Simulation summary

At the PBE level, monoclinic AgCuS4 (space group No. 14) shows a theoretical density of 4.54 g/cm³, an energy above the lowest-energy combination of other phases of 48 meV atom⁻¹, a cohesive energy of the solid of 3.08 eV per atom and a N(EF) of 0.51 per eV per atom.